Hf4In5Sc in No. 123, neutral nitrogen interstitial defect (N_i), 40-atom cell, from the pure elements / r²SCAN+rVV10 (remark: doubtful: it includes the strain energy of another functional's geometry) / formation enthalpy -1.30 eV
HfPt4S4Se6 in No. 12, 2D sheet, 1 layer / HSE06+D3(BJ) / calculated Eg 1.86 eV